Relaxed structures from a DFT study of Bi on As's site at the As core of the Frank partial of vacancy type in GaAs (F-43m)

They can include metastable forms and reference structures, such as a clean host or a free molecule. Learned potentials proposed many of the starting structures, and made any amorphous part.

The defect in the dipole's cell (As307BiGa308, charge -2), relaxed in r2SCAN:
616
Lattice="21.3215 -21.2769 -1.8854 20.0624 21.2769 1.9412 0 0 16.0337" pbc="T T T"
Ga 10.277 -3.68 -0.053
Ga 23.976 -14.36 0.046
As 24.001 -11.893 0.047
Ga 26.333 -11.072 0.03
As 26.31 -8.603 0.04
As 19.394 -8.514 0.05
Ga 21.716 -7.771 0.049
Ga 28.537 -7.588 0.033
Ga 14.826 -7.407 0.03
Ga 7.869 -6.663 0.032
As 21.718 -5.324 0.04
As 28.503 -5.184 0.034
As 14.854 -4.978 0.017
Ga 24.017 -4.558 0.039
Ga 17.198 -4.357 0.027
As 7.904 -4.205 0.02
Ga 30.552 -3.87 0.049
Ga 3.345 -2.997 0.016
As 24.11 -2.122 0.03
As 17.275 -1.937 0.017
Ga 29.538 -1.691 0.029
Ga 19.578 -1.19 0.021
Ga 26.367 -1.226 0.02
Ga 12.667 -0.866 0.032
As 3.451 -0.519 0.014
As 37.705 -0.36 0.046
As 19.111 -18.353 0.08
Ga 21.503 -17.595 0.081
As 21.606 -15.131 0.06
Ga 16.957 -14.113 0.067
As 17.016 -11.65 0.059
Ga 19.363 -10.964 0.057
Ga 12.444 -10.431 0.055
As 12.464 -7.989 0.054
As 33.071 -7.44 0.073
Ga 35.276 -6.258 0.074
As 35.279 -3.732 0.061
Ga 37.638 -2.856 0.058
As 12.768 1.442 0.751
As 11.553 4.738 1.636
Ga 13.952 5.241 1.943
As 21.035 17.542 1.948
Ga 25.17 -7.786 2.048
As 8.974 -7.586 2.039
Ga 11.338 -7.009 2.028
As 25.161 -5.33 2.043
As 18.297 -5.199 2.045
As 11.345 -4.559 2.013
Ga 20.611 -4.469 2.043
Ga 27.41 -4.377 2.042
Ga 13.741 -4.156 2.039
As 4.494 -3.862 2.019
Ga 6.881 -3.195 2.036
As 20.687 -2.03 2.033
As 27.73 -1.947 2.036
As 13.78 -1.767 2.021
Ga 22.994 -1.264 2.034
Ga 16.122 -1.11 1.999
As 7.068 -0.686 2.02
As 34.064 -0.303 2.037
Ga 4.76 0.273 1.982
Ga 38.956 0.444 2.045
Ga 31.874 0.993 2.022
As 22.987 1.166 2.018
As 16.267 1.294 2.001
Ga 25.292 1.946 2.018
Ga 18.523 2.086 2.002
As 4.956 2.782 1.975
As 32.158 3.473 2.01
Ga 7.37 3.558 2.011
Ga 34.545 4.024 2.015
As 25.297 4.353 2.006
As 18.509 4.518 1.983
Ga 27.643 4.92 2.005
Ga 20.803 5.293 1.991
As 7.305 6.146 2.008
As 34.661 6.506 2.004
As 27.727 7.35 1.993
As 14.1 7.655 2.007
As 20.845 7.731 1.983
Ga 30.107 7.854 1.996
Ga 23.159 8.468 1.986
Ga 16.339 8.579 2.005
As 9.513 10.071 1.988
As 30.133 10.306 1.986
As 23.188 10.908 1.976
As 16.317 11.024 1.975
Ga 11.694 11.341 1.986
Ga 25.529 11.587 1.978
Ga 18.618 11.855 1.976
As 25.563 14.028 1.966
As 18.639 14.311 1.96
Ga 20.977 15.085 1.962
As 22.684 -18.424 2.09
Ga 17.944 -17.5 2.084
As 25.093 -15.166 2.086
As 18.077 -15.023 2.069
Ga 20.443 -14.291 2.067
Ga 27.418 -14.304 2.102
As 20.502 -11.828 2.06
As 27.484 -11.789 2.073
As 13.558 -11.346 2.061
Ga 22.843 -11.065 2.057
Ga 15.911 -10.725 2.061
Ga 29.66 -10.529 2.092
As 22.86 -8.605 2.052
As 15.932 -8.276 2.055
As 29.745 -8.08 2.074
Ga 18.279 -7.636 2.052
Ga 31.893 -6.75 2.072
As 31.883 -4.245 2.059
Ga 34.054 -2.926 2.056
Ga 9.325 7.61 2.232
As 12.623 1.706 3.238
Ga 12.643 -0.652 3.905
Ga 14.965 2.101 3.879
As 17.502 17.588 3.949
As 19.969 20.863 3.94
As 12.454 -7.946 4.037
Ga 7.875 -6.638 4.044
As 21.72 -5.327 4.047
Ga 17.178 -4.33 4.043
As 7.918 -4.178 4.037
Ga 10.27 -3.56 4.026
Ga 3.364 -2.966 4.021
As 24.109 -2.128 4.041
As 17.237 -1.91 4.028
Ga 29.537 -1.69 4.016
Ga 19.548 -1.181 4.027
Ga 26.367 -1.233 4.045
As 3.502 -0.483 4.001
As 37.706 -0.361 4.045
Ga 8.408 0.17 3.975
Ga 1.168 0.378 3.994
As 30.535 0.502 4.031
Ga 35.361 0.512 4.031
As 26.396 1.147 4.034
As 19.554 1.253 4.04
Ga 21.851 2.007 4.018
As 8.599 2.814 3.996
As 35.622 3.041 4.023
Ga 3.762 3.629 3.98
As 28.735 4.113 4.03
Ga 10.748 4.327 3.991
As 21.901 4.442 4.002
As 15.11 4.508 3.953
Ga 31.124 4.475 4.027
Ga 24.209 5.185 4.022
Ga 17.376 5.343 3.977
As 31.218 6.93 4.006
Ga 33.584 7.474 4.011
As 24.272 7.612 3.99
As 17.463 7.776 3.999
Ga 12.808 8.224 3.988
Ga 26.612 8.267 3.976
Ga 19.752 8.578 3.998
As 12.88 10.684 3.987
As 26.646 10.696 3.976
As 19.759 11.025 3.981
Ga 29.022 11.24 3.987
Ga 15.117 11.756 3.976
Ga 22.082 11.786 3.981
As 15.146 14.241 3.962
As 22.123 14.239 3.968
Ga 24.477 14.95 3.974
Ga 17.465 15.118 3.962
Ga 19.874 18.386 3.952
As 19.109 -18.355 4.092
Ga 21.5 -17.599 4.096
As 21.576 -15.134 4.087
Ga 23.927 -14.357 4.094
Ga 16.96 -14.116 4.072
As 23.975 -11.891 4.078
As 17.02 -11.653 4.062
Ga 19.37 -10.965 4.067
Ga 26.289 -11.047 4.082
Ga 12.446 -10.394 4.053
As 26.294 -8.585 4.07
As 19.397 -8.515 4.056
Ga 21.721 -7.775 4.058
Ga 28.511 -7.555 4.086
Ga 14.816 -7.379 4.066
As 33.07 -7.433 4.077
Ga 35.276 -6.257 4.074
As 28.49 -5.161 4.065
As 14.832 -4.946 4.078
Ga 24.022 -4.566 4.051
Ga 30.552 -3.868 4.067
As 35.279 -3.732 4.058
Ga 37.638 -2.857 4.063
As 10.679 6.909 4.08
As 10.372 -1.194 4.406
Ga 28.611 1.825 4.788
As 8.991 -7.577 6.043
Ga 11.364 -7.011 6.047
As 18.293 -5.202 6.043
As 11.348 -4.579 6.038
Ga 20.606 -4.474 6.046
Ga 13.682 -3.946 6.036
As 4.516 -3.835 6.022
Ga 6.901 -3.104 6.025
As 20.668 -2.037 6.033
As 13.744 -1.494 6.019
Ga 22.975 -1.271 6.037
Ga 16.11 -1.045 6.023
As 7.072 -0.568 6.011
As 34.126 -0.335 6.045
Ga 4.765 0.311 6.005
Ga 31.935 0.872 6.032
As 22.941 1.158 6.021
As 16.024 1.367 6.006
Ga 25.216 1.91 6.023
Ga 18.355 2.101 6.013
As 4.957 2.816 5.987
As 32.157 3.409 6.019
Ga 7.364 3.649 5.988
As 11.986 3.562 5.994
Ga 34.532 4.016 6.025
As 25.333 4.338 6.01
As 18.482 4.529 5.999
Ga 13.889 5.081 5.987
Ga 27.665 5.057 6.01
Ga 20.786 5.282 6.004
As 7.329 6.217 5.974
As 34.662 6.5 6.015
As 14.008 7.524 5.971
As 27.715 7.451 5.999
Ga 9.441 7.618 5.981
As 20.867 7.724 5.994
Ga 30.113 7.878 6.003
Ga 16.257 8.517 5.983
Ga 23.176 8.474 5.997
As 9.513 10.083 5.977
As 30.142 10.326 5.994
As 23.198 10.914 5.985
As 16.29 10.978 5.977
Ga 11.675 11.357 5.974
Ga 25.542 11.58 5.988
Ga 18.598 11.839 5.978
As 25.576 14.029 5.977
As 18.633 14.3 5.967
Ga 20.977 15.089 5.969
As 21.048 17.549 5.956
As 22.688 -18.423 6.103
Ga 17.942 -17.499 6.094
As 25.119 -15.164 6.098
As 18.07 -15.02 6.085
Ga 20.433 -14.29 6.093
Ga 27.459 -14.304 6.095
As 20.5 -11.827 6.079
As 27.487 -11.792 6.095
As 13.551 -11.332 6.061
Ga 22.84 -11.061 6.09
Ga 15.912 -10.741 6.064
Ga 29.677 -10.571 6.113
As 22.857 -8.601 6.072
As 15.936 -8.3 6.053
As 29.755 -8.113 6.09
Ga 25.168 -7.783 6.084
Ga 18.277 -7.637 6.055
Ga 31.893 -6.759 6.084
As 25.16 -5.328 6.065
Ga 27.409 -4.374 6.079
As 31.886 -4.249 6.072
Ga 34.071 -2.947 6.065
As 27.744 -1.945 6.057
Ga 38.955 0.443 6.051
Ga 28.61 1.826 7.26
As 10.371 -1.201 7.658
As 10.668 6.925 7.896
As 19.98 20.867 7.943
Ga 14.813 -7.382 8.035
Ga 7.875 -6.638 8.035
As 14.83 -4.949 7.999
Ga 17.176 -4.331 8.038
As 7.917 -4.179 8.019
Ga 10.269 -3.564 8.047
Ga 3.367 -2.966 8.02
As 24.105 -2.12 8.043
As 17.236 -1.91 8.025
Ga 19.547 -1.181 8.033
Ga 26.362 -1.224 8.039
As 3.504 -0.483 8.011
Ga 8.407 0.175 8.042
Ga 1.17 0.378 8.006
As 30.532 0.504 8.03
As 26.394 1.155 8.02
As 19.555 1.253 7.991
Ga 21.852 2.007 8.019
As 8.603 2.827 7.987
As 35.621 3.038 8.03
Ga 3.767 3.632 7.991
As 28.734 4.12 7.996
Ga 10.732 4.376 7.961
As 21.904 4.442 8.008
As 15.119 4.501 8.021
Ga 31.125 4.476 8.006
Ga 24.211 5.186 7.995
Ga 17.382 5.344 8.017
As 31.218 6.931 8.006
Ga 33.581 7.484 8.011
As 24.279 7.614 8.003
As 17.454 7.776 7.978
Ga 12.812 8.214 7.952
Ga 26.619 8.269 8.022
Ga 19.746 8.581 7.984
As 12.876 10.676 7.963
As 26.652 10.7 8.001
As 19.761 11.029 7.98
Ga 29.026 11.251 7.996
Ga 15.112 11.755 7.971
Ga 22.086 11.794 7.984
As 15.144 14.243 7.965
As 22.131 14.249 7.973
Ga 24.486 14.971 7.973
Ga 17.465 15.119 7.967
As 17.503 17.591 7.954
Ga 19.878 18.389 7.956
As 19.11 -18.354 8.1
Ga 21.501 -17.596 8.104
As 21.599 -15.132 8.099
Ga 23.965 -14.36 8.113
Ga 16.955 -14.113 8.086
As 24.001 -11.893 8.1
As 17.015 -11.65 8.073
Ga 26.333 -11.071 8.129
Ga 19.362 -10.961 8.077
Ga 12.44 -10.402 8.066
As 26.31 -8.603 8.094
As 19.392 -8.512 8.063
As 12.45 -7.953 8.061
Ga 21.714 -7.769 8.07
Ga 28.541 -7.597 8.118
As 33.074 -7.453 8.082
Ga 35.275 -6.266 8.084
As 21.715 -5.322 8.054
As 28.507 -5.191 8.085
Ga 24.014 -4.556 8.061
Ga 30.553 -3.87 8.079
As 35.28 -3.737 8.074
Ga 37.638 -2.859 8.071
Ga 29.538 -1.692 8.051
Ga 12.646 -0.653 8.125
As 37.706 -0.363 8.058
Ga 35.36 0.51 8.056
Ga 14.977 2.095 8.132
As 12.636 1.713 8.774
Ga 9.449 7.557 9.863
As 8.974 -7.586 10.044
As 18.294 -5.197 10.043
Ga 13.741 -4.154 10.034
As 4.493 -3.864 10.029
Ga 6.88 -3.198 10.014
As 20.684 -2.027 10.034
As 13.782 -1.763 10.021
Ga 22.989 -1.259 10.043
As 7.067 -0.689 10
Ga 4.761 0.273 10.029
Ga 31.875 0.992 10.038
As 22.986 1.17 10.027
As 16.274 1.294 10.02
Ga 25.291 1.951 10.031
Ga 18.53 2.086 10.026
As 4.96 2.783 10.001
As 32.158 3.472 10.026
Ga 7.374 3.566 9.971
Ga 34.544 4.024 10.03
As 25.297 4.357 10.017
As 18.515 4.518 10.016
Ga 27.645 4.922 10.019
Ga 13.999 5.251 10.034
Ga 20.808 5.295 10.016
As 7.358 6.151 9.968
As 34.659 6.507 10.018
As 27.731 7.353 10.01
As 14.084 7.657 9.95
As 20.855 7.733 9.995
Ga 30.11 7.859 10.011
Ga 23.166 8.474 10
Ga 16.33 8.582 9.97
As 9.538 10.023 9.996
As 30.135 10.311 9.999
As 23.194 10.915 9.99
As 16.312 11.024 9.976
Ga 11.694 11.326 9.969
Ga 25.535 11.598 9.992
Ga 18.617 11.859 9.98
As 25.572 14.04 9.979
As 18.644 14.315 9.971
Ga 20.985 15.096 9.974
As 21.052 17.554 9.962
As 22.688 -18.428 10.11
Ga 17.941 -17.502 10.101
As 25.169 -15.182 10.116
As 18.072 -15.024 10.09
Ga 27.549 -14.366 10.113
Ga 20.436 -14.292 10.096
As 20.495 -11.828 10.082
As 27.562 -11.844 10.132
As 13.555 -11.346 10.064
Ga 22.834 -11.061 10.09
Ga 15.907 -10.725 10.07
As 22.855 -8.601 10.075
As 15.929 -8.276 10.052
As 29.795 -8.199 10.11
Ga 25.166 -7.779 10.085
Ga 18.275 -7.634 10.061
Ga 11.339 -7.011 10.065
Ga 31.894 -6.781 10.091
As 25.157 -5.324 10.066
As 11.347 -4.562 10.061
Ga 20.606 -4.465 10.052
Ga 27.406 -4.37 10.074
As 31.891 -4.267 10.075
Ga 34.055 -2.935 10.07
As 27.727 -1.942 10.057
Ga 16.125 -1.11 10.051
As 34.063 -0.308 10.051
Ga 38.956 0.443 10.054
Ga 29.818 -10.694 10.233
As 11.592 4.722 10.353
As 12.783 1.437 11.252
As 10.893 6.778 11.647
Ga 15.057 2.113 11.938
Ga 11.014 2.954 11.944
As 19.969 20.863 11.943
As 12.467 -7.983 12.046
Ga 7.869 -6.666 12.049
As 7.905 -4.207 12.036
Ga 3.342 -2.998 12.024
As 17.276 -1.935 12.04
Ga 29.541 -1.697 12.031
Ga 19.579 -1.188 12.043
Ga 12.669 -0.866 12.008
As 3.449 -0.52 11.997
Ga 1.14 0.375 12.007
As 30.537 0.497 12.047
Ga 35.359 0.51 12.044
As 26.396 1.154 12.047
Ga 21.869 2.008 12.035
As 8.536 2.497 11.963
As 35.619 3.039 12.038
Ga 3.773 3.612 12.002
As 28.735 4.112 12.044
As 21.917 4.442 12.019
As 15.12 4.51 12.038
Ga 31.124 4.475 12.042
Ga 24.221 5.188 12.037
Ga 17.403 5.34 12.023
As 31.217 6.93 12.022
Ga 33.582 7.475 12.021
As 24.272 7.615 12.008
As 17.451 7.774 11.983
Ga 12.897 8.286 11.95
Ga 26.613 8.268 11.993
Ga 19.745 8.575 11.999
As 12.885 10.728 11.991
As 26.647 10.697 11.99
As 19.753 11.023 11.99
Ga 29.022 11.241 11.999
Ga 15.127 11.765 11.979
Ga 22.078 11.784 11.992
As 15.153 14.247 11.973
As 22.12 14.237 11.981
Ga 24.475 14.948 11.984
Ga 17.47 15.121 11.974
As 17.504 17.591 11.962
Ga 19.875 18.387 11.961
As 19.108 -18.354 12.108
Ga 21.501 -17.6 12.111
As 21.601 -15.135 12.099
Ga 23.967 -14.364 12.101
Ga 16.952 -14.117 12.088
As 23.992 -11.896 12.091
As 17.012 -11.653 12.074
Ga 26.32 -11.075 12.094
Ga 19.359 -10.964 12.081
Ga 12.45 -10.422 12.065
As 26.31 -8.604 12.083
As 19.39 -8.514 12.066
Ga 21.712 -7.769 12.072
Ga 28.542 -7.592 12.089
Ga 14.827 -7.402 12.072
As 33.094 -7.427 12.091
Ga 35.288 -6.249 12.088
As 21.714 -5.323 12.057
As 28.504 -5.189 12.073
As 14.855 -4.973 12.061
Ga 24.013 -4.555 12.064
Ga 17.199 -4.354 12.057
Ga 30.556 -3.877 12.077
Ga 10.28 -3.686 12.122
As 35.285 -3.727 12.072
Ga 37.641 -2.853 12.076
As 24.106 -2.12 12.051
Ga 26.363 -1.225 12.057
As 37.706 -0.358 12.057
Ga 8.234 -0.004 12.065
As 19.576 1.245 12.052
As 10.341 -1.281 12.717
Ga 28.613 1.823 12.802
Ga 9.936 5.958 13.774
As 7.428 5.876 13.949
Ga 29.814 -10.67 13.993
As 4.459 -3.889 14.039
Ga 6.836 -3.237 14.042
As 13.84 -1.617 14.04
Ga 16.193 -1.083 14.043
As 6.907 -0.732 14.027
Ga 4.64 0.238 14.02
Ga 31.936 0.871 14.047
As 22.95 1.157 14.039
As 16.078 1.327 14.029
Ga 25.224 1.912 14.041
Ga 18.407 2.089 14.032
As 4.934 2.704 14.001
Ga 7.362 3.381 13.997
As 32.155 3.409 14.035
Ga 34.53 4.014 14.039
As 11.553 4.073 13.998
As 25.339 4.339 14.028
As 18.519 4.518 14.021
Ga 13.85 5.146 14.011
Ga 27.67 5.055 14.026
Ga 20.816 5.283 14.022
As 34.657 6.498 14.028
As 27.713 7.449 14.016
As 14.032 7.584 13.976
As 20.852 7.724 14.008
Ga 30.11 7.875 14.02
Ga 16.293 8.533 13.981
Ga 23.165 8.471 14.012
As 9.799 9.763 14.011
As 30.139 10.322 14.008
As 23.189 10.908 14
As 16.291 10.994 13.992
Ga 11.646 11.369 13.99
Ga 25.535 11.569 14.002
Ga 18.598 11.838 13.991
As 25.566 14.016 13.991
As 18.629 14.299 13.982
Ga 20.97 15.078 13.982
As 21.031 17.537 13.97
As 22.691 -18.427 14.115
Ga 17.941 -17.498 14.109
As 25.195 -15.179 14.078
As 18.07 -15.019 14.096
Ga 27.59 -14.356 14.072
Ga 20.435 -14.29 14.096
As 20.494 -11.826 14.087
As 27.568 -11.836 14.064
As 13.553 -11.347 14.079
Ga 22.834 -11.059 14.086
Ga 15.911 -10.748 14.081
As 22.854 -8.598 14.078
As 15.941 -8.308 14.07
As 29.792 -8.182 14.079
Ga 25.166 -7.779 14.076
As 8.978 -7.596 14.061
Ga 18.282 -7.65 14.073
Ga 11.368 -7.12 14.065
Ga 31.895 -6.773 14.09
As 25.157 -5.323 14.068
As 18.305 -5.217 14.061
As 11.402 -4.7 14.055
Ga 20.614 -4.479 14.064
Ga 27.408 -4.37 14.068
As 31.891 -4.258 14.083
Ga 13.742 -4.061 14.054
Ga 34.072 -2.949 14.08
As 20.688 -2.044 14.051
As 27.742 -1.942 14.058
Ga 22.99 -1.271 14.055
As 34.128 -0.336 14.062
Ga 38.945 0.443 14.068
Ga 28.612 1.826 15.275
As 10.336 -1.281 15.36
Ga 8.229 0.008 15.985
Ga 1.142 0.375 16.026
As 30.533 0.503 16.045
As 19.574 1.243 16.018
As 26.398 1.154 16.038
Ga 21.868 2.005 16.04
As 8.528 2.511 16.047
As 35.619 3.04 16.046
Ga 3.778 3.615 15.998
As 28.734 4.119 16.015
As 21.917 4.44 16.029
As 15.107 4.504 15.99
Ga 31.124 4.475 16.023
Ga 24.22 5.184 16.015
Ga 17.389 5.34 16.008
As 31.216 6.929 16.023
Ga 33.58 7.474 16.029
As 24.27 7.611 16.019
As 17.428 7.774 16.007
Ga 26.611 8.262 16.038
Ga 13.046 8.417 16.016
Ga 19.728 8.569 16.007
As 26.643 10.691 16.018
As 12.924 10.818 15.994
As 19.744 11.017 16
Ga 29.018 11.232 16.013
Ga 15.161 11.815 16.004
Ga 22.07 11.773 16.002
As 22.107 14.224 15.991
As 15.165 14.283 15.986
Ga 24.459 14.927 15.991
Ga 17.481 15.137 15.986
As 17.506 17.603 15.972
Ga 19.876 18.391 15.974
As 19.964 20.866 15.959
Ga 35.36 0.511 16.075
Ga 15.046 2.108 16.113
Ga 11.005 2.987 16.089
Bi 10.754 7.001 16.127
